DFT results

Task: estimate the DFT (PBE) result for a vanadium dopant on a hafnium site (site 2 of 2) in ordered Hf0.75Ti0.25N (P-1) (under +1.5% of biaxial strain in the (010) plane ({110} on the underlying cubic axes), 1 in 12) (remark: doubtful).
Answer: substitution energy 1.7 eV

Q: What does DFT (PBE) give for an indium dopant on an aluminum site (InAl) in Co3RhAl4 (Im-3m) (1 in 16)?
A: The substitution energy is 2.1 eV.

Q: What does PBE+D3(BJ) give for a tellurium dopant on a selenium site (TeSe) in TiSSe (P3m1) (1 in 9)?
A: The substitution energy is 0.6 eV.

Q: What does WC give for a bismuth dopant on a lead site (BiPb) in CdPbSTe (R3m) (1 in 7) (remark: doubtful: it includes the strain energy of another functional's geometry)?
A: The substitution energy is 0.4 eV.

Task: estimate the DFT (r2SCAN) result for an aluminum dopant on a silicon site (AlSi) in ThSiS (I4/mmm) (1 in 10) (remark: doubtful).
Answer: substitution energy 0.6 eV

Task: estimate the DFT (LDA) result for a chlorine dopant on an oxygen site (ClO) (site 5 of 5) in ordered Ge0.5Si0.5O2 (C2) (1 in 24) (remark: doubtful: it includes the strain energy of another functional's geometry).
Answer: substitution energy 5.2 eV

Task: estimate the RPBE result for Ga substituting for In in Mo3InSe3 (P63/m) (1 in 4) (remark: doubtful: it includes the strain energy of another functional's geometry).
Answer: substitution energy 0.4 eV

Task: estimate the r2SCAN+D3(BJ)-ATM result for a phosphorus dopant on an oxygen site (PO) in TiO2 (titanium dioxide) (P3121) (1 in 18) (remark: doubtful: it includes the strain energy of another functional's geometry).
Answer: substitution energy 5.7 eV

Q: What does SevenNet-0 (machine-learned potential) give for an oxygen dopant on a nitrogen site (ON) (next to 1 P) in TiPN3 (Amm2) (1 in 18)?
A: The substitution energy is -2.6 eV.

Task: estimate the DFT (LDA) result for C substituting for N (next to 3 Si) in Ge3Si3N8 (P-6) (1 in 16) (remark: doubtful: it includes the strain energy of another functional's geometry).
Answer: substitution energy 4.3 eV

Task: estimate the SevenNet-l3i5+D3(BJ) (machine-learned potential) result for a chlorine dopant on a selenium site (ClSe) (site 3 of 4) in TiSnSe4 (P3m1) (1 in 16).
Answer: substitution energy -0.9 eV

Task: estimate the DFT (PBEsol) result for a chlorine dopant on an oxygen site (ClO) (next to 3 Cd and 1 Zn) in ordered Cd0.5Zn0.5O (R3m) (1 in 14) (remark: doubtful: it includes the strain energy of another functional's geometry).
Answer: substitution energy 1.1 eV